Compound & Case & Method & Remark & Result \\
\hline
amorphous InGaZnO4 of low density (5.53 g/cm³) & O atom (bonded to 1 In, 1 Ga and 2 Zn; to 2 Ga and 3 Zn without the defect; 2.97 Å from the defect) at interstitial H (charge +1; as a hydroxyl; nearest metals In at 2.5 Å, Zn at 2.6 Å, In at 2.6 Å, Zn at 2.7 Å and Ga at 2.9 Å) & DFT-r2SCAN & such values missed their lab check; a learned potential made the glass; includes a lasting rearrangement of the glass & quadrupole coupling C_Q of ¹⁷O -3.20 MHz; field-gradient asymmetry η 0.56 \\
amorphous In-Ga-Zn oxide (In:Ga:Zn = 2:1:1) & O atom (bonded to 2 In and 1 Zn; 3.17 Å from the defect) at an O vacancy holding one H (charge +1; as H on metal; the missing O was bonded to 4 In; nearest metals In at 2.0 Å, In at 2.3 Å, In at 2.5 Å, In at 2.7 Å and In at 3.6 Å) & HSE06 on r²SCAN geometries & such values missed their lab check; a learned potential made the glass & quadrupole coupling C_Q of ¹⁷O 5.31 MHz \\
amorphous InGaO_x (In/Ga = 1/1) & O atom (bonded to 2 In and 1 Ga at 1.85 to 2.16 Å), defect-free, quenched sample 3 & DFT-r2SCAN & such values missed their lab check; a learned potential made the glass & quadrupole coupling C_Q of ¹⁷O 3.93 MHz; field-gradient asymmetry η 0.74 \\
amorphous Ga$_{2}$O$_{3}$ & O atom (bonded to 3 Ga; 2.61 Å from the defect) at an O vacancy holding one H (charge -1; as H on metal; the missing O was bonded to 3 Ga; nearest metals Ga at 1.5 Å, Ga at 1.7 Å, Ga at 2.2 Å, Ga at 2.9 Å and Ga at 3.4 Å) & DFT-r2SCAN & such values missed their lab check; a learned potential made the glass; metals trap two of the electrons, and in HSE06 such forms are almost never as stable as charge +1; includes a lasting rearrangement of the glass & quadrupole coupling C_Q of ¹⁷O 5.40 MHz; field-gradient asymmetry η 0.20 \\
In-Ga-Zn oxide (amorphous, 1:3:2 metal atomic ratio) & O atom (bonded to 2 Ga and 1 Zn; 2.83 Å from the defect) at interstitial H (charge -1; as H on metal; nearest metals In at 1.8 Å, Zn at 2.2 Å, Zn at 2.9 Å, Zn at 2.9 Å and Ga at 3.1 Å) & DFT-r2SCAN & such values missed their lab check; a learned potential made the glass; usually not the lowest form at this charge; includes a lasting rearrangement of the glass & quadrupole coupling C_Q of ¹⁷O 5.40 MHz; field-gradient asymmetry η 0.34 \\
amorphous InZnO_x (In/Zn = 2/1) & O atom (bonded to 2 In and 1 Zn; 3.70 Å from the defect) at an O vacancy holding one H (charge -1; as H on metal; the missing O was bonded to 3 In; nearest metals In at 2.0 Å, In at 2.0 Å, In at 2.2 Å, In at 3.3 Å and In at 3.8 Å) & LAK on r²SCAN geometries & such values missed their lab check; a learned potential made the glass; the structure isn't a minimum in HSE06; it may ionize in a larger cell; metals trap two of the electrons, and in HSE06 such forms are almost never as stable as charge +1; includes a lasting rearrangement of the glass & quadrupole coupling C_Q of ¹⁷O 4.51 MHz \\
In-Ga-Zn oxide (amorphous, 3:2:1 metal atomic ratio) & O atom (bonded to 4 In; 2.70 Å from the defect) at interstitial H (charge -1; as H on metal; nearest metals In at 1.9 Å, In at 1.9 Å, Zn at 2.7 Å, In at 3.2 Å and In at 3.3 Å) & DFT-r2SCAN & such values missed their lab check; a learned potential made the glass; usually not the lowest form at this charge & quadrupole coupling C_Q of ¹⁷O -3.31 MHz; field-gradient asymmetry η 0.88 \\
In-Ga-Zn oxide (amorphous, 4:2:3 metal atomic ratio) & O atom (bonded to 1 In and 2 Ga; 2.95 Å from the defect) at interstitial H (charge +1; as a hydroxyl; nearest metals Ga at 2.5 Å, In at 2.5 Å, In at 2.6 Å, Ga at 2.7 Å and In at 2.8 Å) & HSE06 on r²SCAN geometries & such values missed their lab check; a learned potential made the glass & quadrupole coupling C_Q of ¹⁷O 5.89 MHz \\